Computed values

[r2SCAN+rVV10] Y4CoCu3 [Pmm2], Mn substituting for Co, 1 in 4 (remark: doubtful: it includes the strain energy of another functional's geometry): substitutional energy = -0.3 eV
[r2SCAN] BaBi3 [Pm-3m], Sb substituting for Bi, 1 in 24: substitutional energy = 0.1 eV
[TM] C15 TaCr2, Na_{Cr}, 1 in 16 (remark: doubtful: it includes the strain energy of another functional's geometry): substitutional energy = 4.8 eV
[r2SCAN] ordered Mg0.75Hg0.25Te [P-43m], Ga_{Hg}, 1 in 4: substitutional energy = 0.5 eV
[PET-OMat-S (machine-learned potential)] FeGa3 [P42/mnm], Na substituting for Fe, 1 in 8: substitutional energy = 3.7 eV
[r2SCAN+D3(BJ)] ordered W0.6Mo0.4S1.4Se0.6 [Cm], N_{S} (site 5 of 7), 1 in 14 (remark: doubtful): substitutional energy = 1.7 eV
[LDA] ordered GeS0.125Se0.875 [Cm], Bi_{Se} (site 1 of 5), 1 in 14 (remark: doubtful: it includes the strain energy of another functional's geometry): substitutional energy = 1.7 eV
[r2SCAN] ordered Cd0.8Hg0.2S0.2Te0.8 [R3m], P_{S}, 1 in 4: substitutional energy = 2.0 eV
[mBEEF] Ti5Sn3 [P63/mcm], Mn_{Ti} (15-fold site), 1 in 20 (remark: doubtful: it includes the strain energy of another functional's geometry): substitutional energy = 0.8 eV
[LDA] La4GaSn3 [Pmm2], Pb substituting for Ga, 1 in 4 (remark: doubtful: it includes the strain energy of another functional's geometry): substitutional energy = -0.3 eV
[HSE06] In2S [R-3m], Tl_{In} (3-fold site), 1 in 16 (remark: doubtful: it includes the strain energy of another functional's geometry): substitutional energy = 0.1 eV
[PBEsol] HfZrTaSi6 [P2], W_{Ta}, 1 in 4: substitutional energy = 0.5 eV
[r2SCAN] B2O6PtSr [R-3], zinc substituting for boron, 1 in 8: substitutional energy = 5.0 eV
[PBEsol] RuCo2Ni2Al5 [Cm], Zn_{Co} (14-fold site), 1 in 6: substitutional energy = 1.2 eV
[mBEEF] K2H2MnOF5 [P21/m], S substituting for O, 1 in 4 (remark: not the ground state; doubtful: it includes the strain energy of another functional's geometry): substitutional energy = 3.1 eV
[rVV10] HfSeTe [P3m1], As_{Se} (site 1 of 4), 1 in 16: substitutional energy = 1.7 eV